Computed values

According to r2SCAN, Mn$_4$PdV$_5$ (P4/mmm, no. 123) has a d ln μ/d ln V of the magnetic moment μ of 1.93 and a bulk modulus of elasticity of 98.1 GPa.
According to r2SCAN, Co$_2$Ge$_2$La (P4/nmm, no. 129) has a d ln μ/d ln V of the magnetic moment μ of 1.77 and a bulk modulus of elasticity of 110 GPa.